{"formula": "Si", "case": "substitutional Mo (Mo_Si), charge -1, spin 1/2, about D2d symmetry, nucleus: Mo with 4 Si at 2.41 Å, part of the defect and with the most spin", "xc": "PBEsol on HSE06 geometries", "remark": "not checked against measurements", "quadrupole coupling constant e²qQ/h of ⁹⁵Mo [MHz]": -2.66}
{"formula": "m-HfO₂", "case": "Mo substitutional on Hf (Mo_Hf), charge -1, spin 3/2, about C1 symmetry, nucleus: Mo with 6 O at 2.02 to 2.24 Å, part of the defect and with the most spin", "xc": "DFT-HSE06", "remark": "not checked against measurements", "quadrupole coupling constant e²qQ/h of ⁹⁵Mo [MHz]": -0.86, "asymmetry parameter η": 0.34}